DFT (r2SCAN) predicts that C15 HfZn2 (remark: metallic, and in good metals electrons carry most of the heat) has a bulk over shear modulus of 1.59, a longitudinal sound speed of 4.60 km/s, a transverse sound speed of 2.69 km/s, a mean sound speed of 2.98 km/s, a Debye temperature of 352 K and a minimum lattice thermal conductivity of 0.87 W/(m K). Measurements on it find a Debye temperature of 289 K (cubic Laves, MgCu2 type, calorimetric, low-temperature heat capacity).
DFT (r2SCAN) gives Ag3Au4Ga (space group I4/mmm) (remark: metallic, and in good metals electrons carry most of the heat) a bulk over shear modulus of 5.28, a longitudinal sound speed of 3.29 km/s, a transverse sound speed of 1.28 km/s, a mean sound speed of 1.45 km/s, a Debye temperature of 167 K and a minimum lattice thermal conductivity of 0.49 W/(m K).
DFT (r2SCAN) gives BaSbAsO6 (space group P312) a bulk over shear modulus of 2.18, a longitudinal sound speed of 5.66 km/s, a transverse sound speed of 3.02 km/s, a mean sound speed of 3.37 km/s, a Debye temperature of 410 K and a minimum lattice thermal conductivity of 1.1 W/(m K).
r2SCAN+rVV10 gives BiSiTe3 (space group P-31m) a bulk over shear modulus of 1.85, a longitudinal sound speed of 2.56 km/s, a transverse sound speed of 1.43 km/s, a mean sound speed of 1.60 km/s, a Debye temperature of 147 K and a minimum lattice thermal conductivity of 0.29 W/(m K).
DFT (r2SCAN) predicts that Zr3Ni12In (space group P4/mmm) (remark: metallic, and in good metals electrons carry most of the heat) has a bulk over shear modulus of 2.14, a longitudinal sound speed of 5.79 km/s, a transverse sound speed of 3.11 km/s, a mean sound speed of 3.47 km/s, a Debye temperature of 442 K and a minimum lattice thermal conductivity of 1.2 W/(m K).
DFT (r2SCAN) predicts that Zr5AlSb2 (space group I4/mcm) (remark: metallic, and in good metals electrons carry most of the heat) has a bulk over shear modulus of 1.88, a longitudinal sound speed of 5.36 km/s, a transverse sound speed of 2.99 km/s, a mean sound speed of 3.33 km/s, a Debye temperature of 356 K and a minimum lattice thermal conductivity of 0.81 W/(m K).
DFT (r2SCAN) gives Ti2Te3 (space group C2/m) a bulk over shear modulus of 1.42, a longitudinal sound speed of 3.83 km/s, a transverse sound speed of 2.31 km/s, a mean sound speed of 2.55 km/s, a Debye temperature of 258 K and a minimum lattice thermal conductivity of 0.54 W/(m K).
DFT (r2SCAN) predicts that Ca2LaAg (space group P4mm) (remark: metallic, and in good metals electrons carry most of the heat) has a bulk over shear modulus of 1.77, a longitudinal sound speed of 3.39 km/s, a transverse sound speed of 1.92 km/s, a mean sound speed of 2.14 km/s, a Debye temperature of 196 K and a minimum lattice thermal conductivity of 0.38 W/(m K).